DFT results

According to SevenNet-l3i5 (machine-learned potential), Sn2CrTe6 in C2/m (remark: doubtful: it includes the strain energy of another functional's geometry) has an E_form of -0.14 eV atom⁻¹.